Fe2Pd in Fd-3m, neutral Pd-on-Fe antisite, 24-atom cell, Pd-rich
functional: PBEsol
E_f: 0.55 eV

Pt₃Si₆Ti(11-20) in No. 156, t_film = 5.7 Å
functional: PBEsol
work function φ: 4.64 eV

CoFeGaSi in No. 216, neutral vacancy on the gallium sublattice, pure-element reservoirs, 32-atom supercell
functional: MACE-MPA-0 (machine-learned potential)
E_f: 1.06 eV

B₄Y in No. 127, sulfur replacing boron (site 2 of 3), 3.12% S-doped
functional: HSE06
DOS near EF (about ±0.4 eV): 0.116 states/eV per atom

CoGaMn₂ in No. 216, lithium replacing gallium, 1/8 substitution
functional: r2SCAN
DOS near EF (about ±0.4 eV): 0.574 states/eV per atom
spin polarization around the Fermi energy: -13.05 %
net spin magnetisation per cell: 62.22 μ_B
largest on-site spin moment: 3.641 μ_B

Ga6Al2N5As3 in P1, neutral H interstitial, 32-atom cell
functional: PBEsol
remark: doubtful: it relaxed to a cell whose proportions differ from the given one's by over 8%
DOS near EF (about ±0.4 eV): 0.124 states/eV per atom

WMoS3Se in Pmc21, sheet, 2 layers
functional: r²SCAN+D3(BJ)-ATM
remark: doubtful
electron affinity χ: 4.66 eV

AgCuF₆ in No. 148
functional: HISS
net magnetization: 0.00 μB per atom

ordered Mg₀.₂₅Zn₀.₇₅Te(11-20) in No. 156, t_film = 10.8 Å
functional: sX-LDA
VBM depth below vacuum: 6.02 eV

ordered MoS₀.₅SeTe₀.₅, bromine replacing sulfur in a sheet, 25% Br-doped
functional: mTASK
net spin magnetisation per cell: 1 μ_B
largest on-site spin moment: 0.831 μ_B

Cs₂H₂Pd in No. 139, neutral vacancy on the palladium sublattice, cell size N_atoms = 25
functional: r²SCAN+D3(BJ)-ATM
calculated widest gap in the density of states around EF: 1.789 eV
calculated HOMO-LUMO gap: 1.789 eV

GeSe₄Zn₂ in No. 122
functional: PET-OMAD-S (machine-learned potential)
modulus of rigidity (Hill average): 18.00 GPa
modulus of elasticity (Hill average): 46.27 GPa
elastic constant C11: 42.29 GPa
elastic constant C12: 33.17 GPa
elastic constant C13: 28.87 GPa
elastic constant C33: 58.59 GPa

AsGa₅N₄ in No. 160
functional: PBEsol
remark: doubtful: it relaxed to a cell whose proportions differ from the given one's by over 8%
DOS near EF (about ±0.4 eV): 0.129 states/eV per atom

Ag₃KTe₂(110) in No. 12, t_film = 13.0 Å
functional: PBEsol+D3(BJ)
calculated band gap: 0.82 eV

BaGaZn(11-20) in No. 194, t_film = 4.4 Å
functional: HSE06
DOS near EF (about ±0.2 eV): 1.038 states/eV per atom

ordered Zr₀.₅Ti₀.₅C(11-20) in No. 166, t_film = 4.8 Å
functional: LDA
remark: doubtful
DOS near EF (about ±0.2 eV): 0.544 states/eV per atom

TiNiAl6 in C2
functional: r²SCAN+rVV10
remark: doubtful: it includes the strain energy of another functional's geometry
heat of formation: -0.31 eV per atom

In₂YZn in No. 123, neutral zinc on the indium site, pure-element reservoirs, 32-atom supercell
functional: PBEsol
E_f: 0.38 eV

BaZnIn3 in I4mm, (100) surface, 9.4 Å film
functional: r2SCAN
DOS near EF (about ±0.2 eV): 0.572 states/eV per atom

delafossite AgInO₂ in No. 166, antimony replacing silver, 1/7 substitution
functional: r²SCAN+D3(BJ)-ATM
net spin magnetisation per cell: 2 μ_B

Mo₃Te₈Ti in No. 187, neutral vacancy on the molybdenum sublattice (site 2 of 2), pure-element reservoirs, 36-atom supercell
functional: mBEEF
remark: doubtful: it includes the strain energy of another functional's geometry
E_f: 3.93 eV

InSbSn in No. 216
functional: HSEsol
remark: doubtful
DOS near EF (about ±0.4 eV): 0.250 states/eV per atom

HfZr3P4 in P3m1, neutral P vacancy (site 4 of 4), 32-atom cell, from the pure elements
functional: r²SCAN+D3(BJ)
E_f: 4.34 eV

AgCuS6 in C2/m
functional: r²SCAN+D4
calculated band gap: 0.00 eV